1. gas-phase dissociative ionization e⁻ + SiCl(NMe2)3 → SiCl(NMe2)2 + NMe2⁺ + 2 e⁻: r²SCAN-D4//ωB97X-D3(BJ) (remark: not checked against measurements; a ground state's spin is unsure; the ion is taken intact, though it has a lower isomer) minimum energy thermochemically required for the reaction at 0 K 12.41 eV
2. N dangling bond bonded to two Si and one Ga, close to the interface of Si$_3$N$_4$ on polar GaN faces, 1.4 Å into the amorphous Si3N4 from interface 1, the Ga face, (0001), of GaN against Si3N4, total charge 0, reaction: N• + H2 → N-H + H: HSE06 (remark: one path at one site in one model; the dangling bond's spin starts on another atom; not checked against measurements) activation energy of the forward reaction 0.56 eV, barrier height for the reverse reaction 0.54 eV, ΔE = E$_{final}$ − E$_{initial}$ 0.02 eV
3. gas-phase dissociative ionization e⁻ + MoCl2(OMe) → MoCl(OMe)⁺ + Cl + 2 e⁻: B2GP-PLYP-D3(BJ)//ωB97X-D3(BJ) (remark: not checked against measurements) minimum energy thermochemically required for the reaction at 0 K 11.54 eV
4. bare Pt(111), bis(ethylbenzene)molybdenum adsorbed, 1.07 nm² cell, gas at 10 Pa: transition-state theory on r²SCAN+rVV10 (remark: a structure isn't fully relaxed; crowded by its periodic images; its electronic state is in doubt; the adsorbed molecule has a nearly broken bond) log10(equilibrium coverage) of the molecularly adsorbed species at 250 °C, as a fraction of sites and with reactions neglected 0.0
5. CH$_2$NH* dissociation into CH$_2$* and NH* on Co(0001): RPBE//rev-vdW-DF2 forward activation barrier from the adsorbed reactant 0.92 eV, E$_{TS}$ relative to the gas-phase reactant 0.36 eV
6. CH adsorbed on Ru(0001): r²SCAN+rVV10//rev-vdW-DF2 (remark: the same calculation in rev-vdW-DF2 missed its lab check) formation energy referenced to gas-phase CH$_4$ and H$_2$ 0.44 eV
7. InMe3 adsorbed on bare anatase TiO2(101), intact molecule, surface coverage 0.86 nm^-2: RPBE-D3//r²SCAN+rVV10 (remark: not checked against measurements) E$_{ads}$ (negative for stable adsorption) -1.02 eV
8. 3C-SiC crystal (F-43m) with 1.5×10²¹ indium atoms per cubic centimeter incorporated on 3.12% of its silicon sites, periodic charge-neutral doping, pristine r2SCAN lattice constants, SOC not included: r²SCAN (remark: not checked against measurements) calculated E$_g$ (undoped host) 1.720 eV